SCAN+rVV10 predicts that LaPdBi$_2$ in P4/nmm, #129 has an electronic density of states near the Fermi level (within about 0.2 eV) of 0.611 states/eV per atom.
HSE gives RuPt2Ni2Al5 in P4mm an electronic density of states near the Fermi level (within about 0.2 eV) of 0.258 states/eV per atom.
vdW-DF2 gives ZrPdSn (001) in Pnma, #62 (t$_{film}$ = 11.8 Å) an electronic density of states near the Fermi level (within about 0.2 eV) of 0.798 states/eV per atom.
r²SCAN+SOC gives SrCu$_2$AsSb (100) in P4/nmm, #129 (t$_{film}$ = 4.4 Å) an electronic density of states near the Fermi level (within about 0.2 eV) of 0.434 states/eV per atom.
r²SCAN predicts that HfCo$_6$Zn$_5$ (010) in Cmmm, #65 (t$_{film}$ = 6.1 Å) (remark: doubtful: the cells may be in different spin or electronic states, so their differences needn't come from the stated change) has an electronic density of states near the Fermi level (within about 0.2 eV) of 0.742 states/eV per atom.
HSE gives the (101) surface of V3Mo2Rh in P4/mmm (8.6 Å film) an electronic density of states near the Fermi level (within about 0.2 eV) of 0.612 states/eV per atom.
r²SCAN gives the (010) surface of Al2VO5 in Cmcm (9.3 Å film) an electronic density of states near the Fermi level (within about 0.2 eV) of 0.164 states/eV per atom, a spin polarisation near the Fermi level of 100 % and a highest spin magnetic moment among all atomic sites of 1.232 Bohr magnetons.
GGA-PBEsol gives RuNi$_2$Cu in R3m, #160 an electronic density of states near the Fermi level (within about 0.2 eV) of 1.302 states/eV per atom, an average v$_F$ of 2.535 10⁵ m/s, a spin polarisation near the Fermi level of -13.63 %, a G$_H$ of 97.57 GPa, a polycrystalline Young's modulus (Hill) of 256.9 GPa and a single-crystal elastic constant C11 of 398.9 GPa.
r²SCAN predicts that BaAg$_5$Zn$_2$ (010) in Immm, #71 (t$_{film}$ = 11.4 Å) (remark: doubtful) has an electronic density of states near the Fermi level (within about 0.2 eV) of 0.359 states/eV per atom.
HSE gives a thin (10$\bar{1}$1)-oriented layer of AlB$_2$ (approx. thickness 10 Å, Mn instead of the outermost Al) an electronic density of states near the Fermi level (within about 0.2 eV) of 0.123 states/eV per atom, a spin polarisation near the Fermi level of -15.98 % and a highest spin magnetic moment among all atomic sites of 3.746 Bohr magnetons.
HSE predicts that MnNi$_3$ (0001) in R$\bar{3}$m, #166 (t$_{film}$ = 10.1 Å) has an electronic density of states near the Fermi level (within about 0.2 eV) of 0.311 states/eV per atom, a spin polarisation near the Fermi level of -35.47 % and a highest spin magnetic moment among all atomic sites of 4.115 Bohr magnetons.
GGA-PBEsol predicts that TaMo5 in P-3m1 has an electronic density of states near the Fermi level (within about 0.2 eV) of 0.532 states/eV per atom.
GGA-PBEsol gives the (0001) surface of Sc3S2 in R-3c (5.8 Å film) an electronic density of states near the Fermi level (within about 0.2 eV) of 1.324 states/eV per atom.
r²SCAN+D3(BJ) gives HfTi$_2$O (100) in Cmmm, #65 (t$_{film}$ = 11.4 Å) an electronic density of states near the Fermi level (within about 0.2 eV) of 0.755 states/eV per atom.
r²SCAN+SOC gives CaIr$_2$GaSi (100) in P4/nmm, #129 (t$_{film}$ = 8.2 Å) an electronic density of states near the Fermi level (within about 0.2 eV) of 0.423 states/eV per atom.
GGA-PBEsol predicts that TaRuRhGa (100) in I$\bar{4}$m2, #119 (t$_{film}$ = 8.2 Å) has an electronic density of states near the Fermi level (within about 0.2 eV) of 0.736 states/eV per atom.
GGA-PBEsol gives Sc4Zr in I4/m an electronic density of states near the Fermi level (within about 0.2 eV) of 1.392 states/eV per atom, a G$_H$ of 30.86 GPa, a polycrystalline Young's modulus (Hill) of 79.42 GPa, a single-crystal elastic constant C11 of 96.48 GPa, a single-crystal elastic constant C12 of 42.04 GPa and a single-crystal elastic constant C13 of 48.39 GPa.
DFT-LDA gives NbMo$_8$ in I4/mmm, #139 an electronic density of states near the Fermi level (within about 0.2 eV) of 0.548 states/eV per atom.
GGA-PBEsol gives TaNi2Al5 in I4/mmm an electronic density of states near the Fermi level (within about 0.2 eV) of 0.290 states/eV per atom, a G$_H$ of 91.26 GPa, a polycrystalline Young's modulus (Hill) of 227.6 GPa, a single-crystal elastic constant C11 of 269.1 GPa, a single-crystal elastic constant C12 of 72.57 GPa and a single-crystal elastic constant C13 of 108.0 GPa.
GGA-PBEsol gives VW3Cr4 in P4/mmm an electronic density of states near the Fermi level (within about 0.2 eV) of 0.605 states/eV per atom, a G$_H$ of 124.5 GPa, a polycrystalline Young's modulus (Hill) of 326.1 GPa, a single-crystal elastic constant C11 of 516.8 GPa, a single-crystal elastic constant C12 of 170.0 GPa and a single-crystal elastic constant C13 of 168.3 GPa.
GGA-PBEsol predicts that MgSc$_2$B$_6$ (10$\bar{1}$0) in P6/mmm, #191 (t$_{film}$ = 4.7 Å) has an electronic density of states near the Fermi level (within about 0.2 eV) of 0.449 states/eV per atom.
HISS gives LaNiGe (11$\bar{2}$0) in P6$_3$/mmc, #194 (t$_{film}$ = 4.1 Å) an electronic density of states near the Fermi level (within about 0.2 eV) of 0.969 states/eV per atom.
rev-vdW-DF2 gives HfNb$_2$CN$_2$ (110) in I4mm, #107 (t$_{film}$ = 6.7 Å) an electronic density of states near the Fermi level (within about 0.2 eV) of 0.376 states/eV per atom.
r²SCAN predicts that Zr$_4$SnPN$_2$ in P$\bar{6}$m2, #187 has an electronic density of states near the Fermi level (within about 0.2 eV) of 0.319 states/eV per atom.
HSE gives the (010) surface of La2In in Pnma (8.3 Å film) an electronic density of states near the Fermi level (within about 0.2 eV) of 1.126 states/eV per atom.
GGA-PBEsol predicts that Y$_3$Cu$_2$In$_3$ (10$\bar{1}$0) in P$\bar{6}$2m, #189 (t$_{film}$ = 12.9 Å) has an electronic density of states near the Fermi level (within about 0.2 eV) of 0.811 states/eV per atom.
DFT-LDA gives Ti$_2$WRh in P4/mmm, #123 an electronic density of states near the Fermi level (within about 0.2 eV) of 0.701 states/eV per atom and an average v$_F$ of 3.742 10⁵ m/s.
GGA-PBEsol gives Mg$_2$Zr$_2$Ti (110) in I4/mmm, #139 (t$_{film}$ = 6.4 Å) an electronic density of states near the Fermi level (within about 0.2 eV) of 1.405 states/eV per atom.
r²SCAN+D3(BJ)-ATM predicts that Ir$_2$B$_3$ (10$\bar{1}$0) in P6$_3$/mmc, #194 (t$_{film}$ = 5.4 Å) has an electronic density of states near the Fermi level (within about 0.2 eV) of 0.148 states/eV per atom.
r²SCAN predicts that the (010) surface of Pt5PdGe2Si in Amm2 (17.1 Å film) has an electronic density of states near the Fermi level (within about 0.2 eV) of 0.270 states/eV per atom.
HSE predicts that a (10-10) film of Mg3La3PdIn2 (about 13 Å thick (on the ordered crystal's own axes), with Al for the outermost In) has an electronic density of states near the Fermi level (within about 0.2 eV) of 0.801 states/eV per atom.
HSE gives FeCo$_3$Ni$_2$ (11$\bar{2}$0) in P3m1, #156 (t$_{film}$ = 6.1 Å) an electronic density of states near the Fermi level (within about 0.2 eV) of 0.232 states/eV per atom, a spin polarisation near the Fermi level of 12.16 % and a highest spin magnetic moment among all atomic sites of 3.358 Bohr magnetons.